{"compound": "a (100) superlattice of anatase TiO2 and SnO2", "system": "1 and 1 cation planes in turn, stress-free", "method": "DFT-LDA", "remark": "not checked against measurements", "energy relative to 0.5 anatase TiO2 + 0.5 rutile SnO2 [meV per formula unit]": 219.0}